Computed values

With r2SCAN with spin–orbit coupling, we obtain for electrons in the conduction band of orthorhombic La2MgZnS5 [No. 36] a Seebeck coefficient at 600 K and a carrier concentration of 1e+18 cm⁻³ of -550 uV/K, a Seebeck coefficient at 600 K and a carrier concentration of 1e+19 cm⁻³ of -352 uV/K, a Seebeck coefficient at 600 K and a carrier concentration of 1e+20 cm⁻³ of -166 uV/K and a Seebeck coefficient at 600 K and a carrier concentration of 1e+21 cm⁻³ of -39 uV/K.

With HSE06 with spin–orbit coupling, we obtain for electrons in the conduction band of sulvanite Cu3NbTe4 [No. 215] a Seebeck coefficient at 600 K and a carrier concentration of 1e+18 cm⁻³ of -691 uV/K, a Seebeck coefficient at 600 K and a carrier concentration of 1e+19 cm⁻³ of -493 uV/K, a Seebeck coefficient at 600 K and a carrier concentration of 1e+20 cm⁻³ of -297 uV/K and a Seebeck coefficient at 600 K and a carrier concentration of 1e+21 cm⁻³ of -119 uV/K.

With r2SCAN with spin–orbit coupling, we obtain for p-type conduction in monoclinic LiLaP4O12 [No. 15] (remark: The holes are so heavy that they may hop rather than move in bands, which the calculation assumes) a Seebeck coefficient at 600 K and a carrier concentration of 1e+18 cm⁻³ of 870 uV/K, a Seebeck coefficient at 600 K and a carrier concentration of 1e+19 cm⁻³ of 671 uV/K, a Seebeck coefficient at 600 K and a carrier concentration of 1e+20 cm⁻³ of 473 uV/K and a Seebeck coefficient at 600 K and a carrier concentration of 1e+21 cm⁻³ of 274 uV/K.

Calculations on electrons in the conduction band of rhombohedral CaZr(BO3)2 [No. 148] with r2SCAN with spin–orbit coupling yield a Seebeck coefficient at 600 K and a carrier concentration of 1e+18 cm⁻³ of -763 uV/K, a Seebeck coefficient at 600 K and a carrier concentration of 1e+19 cm⁻³ of -565 uV/K, a Seebeck coefficient at 600 K and a carrier concentration of 1e+20 cm⁻³ of -367 uV/K and a Seebeck coefficient at 600 K and a carrier concentration of 1e+21 cm⁻³ of -175 uV/K.

Calculations on p-type conduction in hexagonal BeF2 [No. 180] with r2SCAN with spin–orbit coupling (remark: The holes are so heavy that they may hop rather than move in bands, which the calculation assumes) yield a Seebeck coefficient at 600 K and a carrier concentration of 1e+18 cm⁻³ of 896 uV/K, a Seebeck coefficient at 600 K and a carrier concentration of 1e+19 cm⁻³ of 697 uV/K, a Seebeck coefficient at 600 K and a carrier concentration of 1e+20 cm⁻³ of 499 uV/K and a Seebeck coefficient at 600 K and a carrier concentration of 1e+21 cm⁻³ of 300 uV/K.

With r2SCAN with spin–orbit coupling, we obtain for electrons in the conduction band of hexagonal SrZnSn [No. 194] (remark: The undoped crystal's own electrons and holes change the coefficient by 10 μV/K or more up to 10²¹ per cm³ at 300 K, up to 10²¹ at 600 K and up to 10²¹ at 900 K, and the second set's often at heavier doping and lower temperature too. Those values hang on the overlap, and on giving electrons and holes the same relaxation time. r2SCAN can close a real gap. HSE06 gives these bands no gap) a Seebeck coefficient at 600 K and a carrier concentration of 1e+18 cm⁻³ of -22 uV/K, a Seebeck coefficient at 600 K and a carrier concentration of 1e+19 cm⁻³ of -23 uV/K, a Seebeck coefficient at 600 K and a carrier concentration of 1e+20 cm⁻³ of -37 uV/K and a Seebeck coefficient at 600 K and a carrier concentration of 1e+21 cm⁻³ of -85 uV/K.

Calculations on p-type conduction in tetragonal Ba3In2O5Te [No. 123] with r2SCAN with spin–orbit coupling (remark: The undoped crystal's own electrons and holes change the coefficient by 10 μV/K or more up to 10¹⁹ per cm³ at 300 K, up to 10²⁰ at 600 K and up to 10²⁰ at 900 K, and the second set's often at heavier doping and lower temperature too. Those values, of which some even have their sign reversed, hang on the gap, and on giving electrons and holes the same relaxation time. r2SCAN usually makes a gap too narrow. HSE06 gives these bands a gap of 0.42 eV) yield a Seebeck coefficient at 600 K and a carrier concentration of 1e+18 cm⁻³ of -61 uV/K, a Seebeck coefficient at 600 K and a carrier concentration of 1e+19 cm⁻³ of -23 uV/K, a Seebeck coefficient at 600 K and a carrier concentration of 1e+20 cm⁻³ of 155 uV/K and a Seebeck coefficient at 600 K and a carrier concentration of 1e+21 cm⁻³ of 105 uV/K.

Calculations on p-type conduction in rhombohedral ScBr3 [No. 148] with HSE06 with spin–orbit coupling yield a Seebeck coefficient at 600 K and a carrier concentration of 1e+18 cm⁻³ of 679 uV/K, a Seebeck coefficient at 600 K and a carrier concentration of 1e+19 cm⁻³ of 481 uV/K, a Seebeck coefficient at 600 K and a carrier concentration of 1e+20 cm⁻³ of 288 uV/K and a Seebeck coefficient at 600 K and a carrier concentration of 1e+21 cm⁻³ of 117 uV/K.

With r2SCAN with spin–orbit coupling, we obtain for electrons in the conduction band of hexagonal YMgGa [No. 189] (remark: The undoped crystal's own electrons and holes change the coefficient by 10 μV/K or more up to 10²¹ per cm³ at 300 K, up to 10²¹ at 600 K and up to 10²¹ at 900 K, and the second set's often at heavier doping and lower temperature too. Those values hang on the overlap, and on giving electrons and holes the same relaxation time. r2SCAN can close a real gap. HSE06 gives these bands no gap) a Seebeck coefficient at 600 K and a carrier concentration of 1e+18 cm⁻³ of -30 uV/K, a Seebeck coefficient at 600 K and a carrier concentration of 1e+19 cm⁻³ of -30 uV/K, a Seebeck coefficient at 600 K and a carrier concentration of 1e+20 cm⁻³ of -34 uV/K and a Seebeck coefficient at 600 K and a carrier concentration of 1e+21 cm⁻³ of -53 uV/K.

With HSE06 with spin–orbit coupling, we obtain for holes in Na3SnSi3O9F [C2/m] (remark: The holes are so heavy that they may hop rather than move in bands, which the calculation assumes) a Seebeck coefficient at 600 K and a carrier concentration of 1e+18 cm⁻³ of 748 uV/K, a Seebeck coefficient at 600 K and a carrier concentration of 1e+19 cm⁻³ of 550 uV/K, a Seebeck coefficient at 600 K and a carrier concentration of 1e+20 cm⁻³ of 351 uV/K and a Seebeck coefficient at 600 K and a carrier concentration of 1e+21 cm⁻³ of 152 uV/K.

With r2SCAN with spin–orbit coupling, we obtain for p-type conduction in cubic Zn4B6O13 [No. 217] a Seebeck coefficient at 600 K and a carrier concentration of 1e+18 cm⁻³ of 838 uV/K, a Seebeck coefficient at 600 K and a carrier concentration of 1e+19 cm⁻³ of 640 uV/K, a Seebeck coefficient at 600 K and a carrier concentration of 1e+20 cm⁻³ of 442 uV/K and a Seebeck coefficient at 600 K and a carrier concentration of 1e+21 cm⁻³ of 242 uV/K.

Calculations on electrons in Cu2CdGeSe3S [Cm] with r2SCAN with spin–orbit coupling (remark: The undoped crystal's own electrons and holes change the coefficient by 10 μV/K or more up to 10¹⁸ per cm³ at 600 K and up to 10¹⁹ at 900 K, and the second set's often at heavier doping and lower temperature too. Those values hang on the gap, and on giving electrons and holes the same relaxation time. r2SCAN usually makes a gap too narrow. HSE06 gives these bands a gap of 0.97 eV) yield a Seebeck coefficient at 600 K and a carrier concentration of 1e+18 cm⁻³ of -199 uV/K, a Seebeck coefficient at 600 K and a carrier concentration of 1e+19 cm⁻³ of -119 uV/K and a Seebeck coefficient at 600 K and a carrier concentration of 1e+20 cm⁻³ of -78 uV/K.

With HSE06 with spin–orbit coupling, we obtain for electrons in the conduction band of titanite-type CaAlTaO5 a Seebeck coefficient at 600 K and a carrier concentration of 1e+18 cm⁻³ of -706 uV/K, a Seebeck coefficient at 600 K and a carrier concentration of 1e+19 cm⁻³ of -509 uV/K, a Seebeck coefficient at 600 K and a carrier concentration of 1e+20 cm⁻³ of -316 uV/K and a Seebeck coefficient at 600 K and a carrier concentration of 1e+21 cm⁻³ of -149 uV/K.

With r2SCAN with spin–orbit coupling, we obtain for electrons in the conduction band of monoclinic InGaTe3 [No. 9] (remark: The undoped crystal's own electrons and holes change the coefficient by 10 μV/K or more up to 10¹⁸ per cm³ at 900 K, and the second set's often at heavier doping and lower temperature too. Those values hang on the gap, and on giving electrons and holes the same relaxation time. r2SCAN usually makes a gap too narrow. HSE06 gives these bands a gap of 1.18 eV) a Seebeck coefficient at 600 K and a carrier concentration of 1e+18 cm⁻³ of -587 uV/K, a Seebeck coefficient at 600 K and a carrier concentration of 1e+19 cm⁻³ of -390 uV/K, a Seebeck coefficient at 600 K and a carrier concentration of 1e+20 cm⁻³ of -206 uV/K and a Seebeck coefficient at 600 K and a carrier concentration of 1e+21 cm⁻³ of -81 uV/K.

With r2SCAN with spin–orbit coupling, we obtain for electrons in ZnWN2 [P63/mmc] (remark: The undoped crystal's own electrons and holes change the coefficient by 10 μV/K or more up to 10¹⁸ per cm³ at 600 K and up to 10¹⁹ at 900 K, and the second set's often at heavier doping and lower temperature too. Those values hang on the gap, and on giving electrons and holes the same relaxation time. r2SCAN usually makes a gap too narrow. HSE06 gives these bands a gap of 0.95 eV) a Seebeck coefficient at 600 K and a carrier concentration of 1e+18 cm⁻³ of -413 uV/K, a Seebeck coefficient at 600 K and a carrier concentration of 1e+19 cm⁻³ of -443 uV/K, a Seebeck coefficient at 600 K and a carrier concentration of 1e+20 cm⁻³ of -255 uV/K and a Seebeck coefficient at 600 K and a carrier concentration of 1e+21 cm⁻³ of -96 uV/K.

Calculations on holes in Mg2TiSnO6 [R3] with r2SCAN with spin–orbit coupling yield a Seebeck coefficient at 600 K and a carrier concentration of 1e+18 cm⁻³ of 879 uV/K, a Seebeck coefficient at 600 K and a carrier concentration of 1e+19 cm⁻³ of 680 uV/K, a Seebeck coefficient at 600 K and a carrier concentration of 1e+20 cm⁻³ of 482 uV/K and a Seebeck coefficient at 600 K and a carrier concentration of 1e+21 cm⁻³ of 284 uV/K.

With HSE06 with spin–orbit coupling, we obtain for electrons in the conduction band of monoclinic ordered In0.5Ga1.5O3 [No. 8] a Seebeck coefficient at 600 K and a carrier concentration of 1e+18 cm⁻³ of -414 uV/K, a Seebeck coefficient at 600 K and a carrier concentration of 1e+19 cm⁻³ of -222 uV/K and a Seebeck coefficient at 600 K and a carrier concentration of 1e+20 cm⁻³ of -74 uV/K.

With r2SCAN with spin–orbit coupling, we obtain for holes in CaWON2 [P1] (remark: The undoped crystal's own electrons and holes change the coefficient by 10 μV/K or more up to 10¹⁸ per cm³ at 900 K, and the second set's often at heavier doping and lower temperature too. Those values hang on the gap, and on giving electrons and holes the same relaxation time. r2SCAN usually makes a gap too narrow. HSE06 gives these bands a gap of 1.62 eV) a Seebeck coefficient at 600 K and a carrier concentration of 1e+18 cm⁻³ of 667 uV/K, a Seebeck coefficient at 600 K and a carrier concentration of 1e+19 cm⁻³ of 469 uV/K, a Seebeck coefficient at 600 K and a carrier concentration of 1e+20 cm⁻³ of 273 uV/K and a Seebeck coefficient at 600 K and a carrier concentration of 1e+21 cm⁻³ of 92 uV/K.

Calculations on p-type conduction in rhombohedral CsNdTe2 [No. 166] with DFT-HSE06 yield a Seebeck coefficient at 600 K and a carrier concentration of 1e+18 cm⁻³ of 596 uV/K, a Seebeck coefficient at 600 K and a carrier concentration of 1e+19 cm⁻³ of 398 uV/K, a Seebeck coefficient at 600 K and a carrier concentration of 1e+20 cm⁻³ of 208 uV/K and a Seebeck coefficient at 600 K and a carrier concentration of 1e+21 cm⁻³ of 61 uV/K.

With HSE06 with spin–orbit coupling, we obtain for electrons in Ag2HgGeTeS3 [Cm] a Seebeck coefficient at 600 K and a carrier concentration of 1e+18 cm⁻³ of -343 uV/K, a Seebeck coefficient at 600 K and a carrier concentration of 1e+19 cm⁻³ of -162 uV/K and a Seebeck coefficient at 600 K and a carrier concentration of 1e+20 cm⁻³ of -56 uV/K.

With r2SCAN with spin–orbit coupling, we obtain for electrons in the conduction band of cubic GeSe (remark: The undoped crystal's own electrons and holes change the coefficient by 10 μV/K or more up to 10¹⁹ per cm³ at 300 K, up to 10¹⁹ at 600 K and up to 10²⁰ at 900 K, and the second set's often at heavier doping and lower temperature too. Those values, of which some even have their sign reversed, hang on the gap, and on giving electrons and holes the same relaxation time. r2SCAN usually makes a gap too narrow. HSE06 gives these bands a gap of 0.14 eV) a Seebeck coefficient at 600 K and a carrier concentration of 1e+18 cm⁻³ of 27 uV/K, a Seebeck coefficient at 600 K and a carrier concentration of 1e+19 cm⁻³ of -102 uV/K, a Seebeck coefficient at 600 K and a carrier concentration of 1e+20 cm⁻³ of -193 uV/K and a Seebeck coefficient at 600 K and a carrier concentration of 1e+21 cm⁻³ of -116 uV/K.

Calculations on p-type conduction in triclinic MgAl2Te3Se [No. 1] with HSE06 with spin–orbit coupling yield a Seebeck coefficient at 600 K and a carrier concentration of 1e+18 cm⁻³ of 659 uV/K, a Seebeck coefficient at 600 K and a carrier concentration of 1e+19 cm⁻³ of 462 uV/K, a Seebeck coefficient at 600 K and a carrier concentration of 1e+20 cm⁻³ of 276 uV/K and a Seebeck coefficient at 600 K and a carrier concentration of 1e+21 cm⁻³ of 125 uV/K.

Calculations on p-type conduction in trigonal ordered ZnSe0.8S0.2 [No. 156] with r2SCAN with spin–orbit coupling yield a Seebeck coefficient at 600 K and a carrier concentration of 1e+18 cm⁻³ of 532 uV/K, a Seebeck coefficient at 600 K and a carrier concentration of 1e+19 cm⁻³ of 339 uV/K, a Seebeck coefficient at 600 K and a carrier concentration of 1e+20 cm⁻³ of 185 uV/K and a Seebeck coefficient at 600 K and a carrier concentration of 1e+21 cm⁻³ of 79 uV/K.

Calculations on holes in CuGaTe2 [P3m1] with r2SCAN with spin–orbit coupling (remark: The undoped crystal's own electrons and holes change the coefficient by 10 μV/K or more up to 10²⁰ per cm³ at 300 K, up to 10²¹ at 600 K and up to 10²¹ at 900 K, and the second set's often at heavier doping and lower temperature too. Those values, of which some even have their sign reversed, hang on the overlap, and on giving electrons and holes the same relaxation time. r2SCAN can close a real gap) yield a Seebeck coefficient at 600 K and a carrier concentration of 1e+18 cm⁻³ of -72 uV/K, a Seebeck coefficient at 600 K and a carrier concentration of 1e+19 cm⁻³ of -70 uV/K, a Seebeck coefficient at 600 K and a carrier concentration of 1e+20 cm⁻³ of -58 uV/K and a Seebeck coefficient at 600 K and a carrier concentration of 1e+21 cm⁻³ of 50 uV/K.

With HSE06 with spin–orbit coupling, we obtain for p-type conduction in monoclinic YAgSeS [No. 4] a Seebeck coefficient at 600 K and a carrier concentration of 1e+18 cm⁻³ of 506 uV/K, a Seebeck coefficient at 600 K and a carrier concentration of 1e+19 cm⁻³ of 310 uV/K, a Seebeck coefficient at 600 K and a carrier concentration of 1e+20 cm⁻³ of 137 uV/K and a Seebeck coefficient at 600 K and a carrier concentration of 1e+21 cm⁻³ of 64 uV/K.

Calculations on holes in Ca5P3F [P63/mcm] with r2SCAN with spin–orbit coupling yield a Seebeck coefficient at 600 K and a carrier concentration of 1e+18 cm⁻³ of 403 uV/K, a Seebeck coefficient at 600 K and a carrier concentration of 1e+19 cm⁻³ of 214 uV/K and a Seebeck coefficient at 600 K and a carrier concentration of 1e+20 cm⁻³ of 75 uV/K.

Calculations on holes in Ba2Ag2TeSF2 [P4mm] with r2SCAN with spin–orbit coupling yield a Seebeck coefficient at 600 K and a carrier concentration of 1e+18 cm⁻³ of 595 uV/K, a Seebeck coefficient at 600 K and a carrier concentration of 1e+19 cm⁻³ of 397 uV/K, a Seebeck coefficient at 600 K and a carrier concentration of 1e+20 cm⁻³ of 207 uV/K and a Seebeck coefficient at 600 K and a carrier concentration of 1e+21 cm⁻³ of 91 uV/K.

With r2SCAN with spin–orbit coupling, we obtain for electrons in the conduction band of cubic Ca6ZrS8 [No. 225] a Seebeck coefficient at 600 K and a carrier concentration of 1e+18 cm⁻³ of -665 uV/K, a Seebeck coefficient at 600 K and a carrier concentration of 1e+19 cm⁻³ of -467 uV/K, a Seebeck coefficient at 600 K and a carrier concentration of 1e+20 cm⁻³ of -274 uV/K and a Seebeck coefficient at 600 K and a carrier concentration of 1e+21 cm⁻³ of -107 uV/K.

With HSE06 with spin–orbit coupling, we obtain for p-type conduction in cubic CsYbBr3 [No. 221] (remark: The holes are so heavy that they may hop rather than move in bands, which the calculation assumes) a Seebeck coefficient at 600 K and a carrier concentration of 1e+18 cm⁻³ of 882 uV/K, a Seebeck coefficient at 600 K and a carrier concentration of 1e+19 cm⁻³ of 684 uV/K, a Seebeck coefficient at 600 K and a carrier concentration of 1e+20 cm⁻³ of 485 uV/K and a Seebeck coefficient at 600 K and a carrier concentration of 1e+21 cm⁻³ of 286 uV/K.

With HSE06 with spin–orbit coupling, we obtain for electrons in the conduction band of monoclinic NH4AsO2 [No. 14] a Seebeck coefficient at 600 K and a carrier concentration of 1e+18 cm⁻³ of -716 uV/K, a Seebeck coefficient at 600 K and a carrier concentration of 1e+19 cm⁻³ of -518 uV/K, a Seebeck coefficient at 600 K and a carrier concentration of 1e+20 cm⁻³ of -322 uV/K and a Seebeck coefficient at 600 K and a carrier concentration of 1e+21 cm⁻³ of -142 uV/K.

With HSE06 with spin–orbit coupling, we obtain for electrons in the conduction band of triclinic Ba8Bi4O17 [No. 1] a Seebeck coefficient at 600 K and a carrier concentration of 1e+18 cm⁻³ of -574 uV/K, a Seebeck coefficient at 600 K and a carrier concentration of 1e+19 cm⁻³ of -376 uV/K, a Seebeck coefficient at 600 K and a carrier concentration of 1e+20 cm⁻³ of -185 uV/K and a Seebeck coefficient at 600 K and a carrier concentration of 1e+21 cm⁻³ of -25 uV/K.

With HSE06 with spin–orbit coupling, we obtain for electrons in the conduction band of monoclinic Sn3O4 [No. 14] a Seebeck coefficient at 600 K and a carrier concentration of 1e+18 cm⁻³ of -577 uV/K, a Seebeck coefficient at 600 K and a carrier concentration of 1e+19 cm⁻³ of -380 uV/K, a Seebeck coefficient at 600 K and a carrier concentration of 1e+20 cm⁻³ of -189 uV/K and a Seebeck coefficient at 600 K and a carrier concentration of 1e+21 cm⁻³ of -50 uV/K.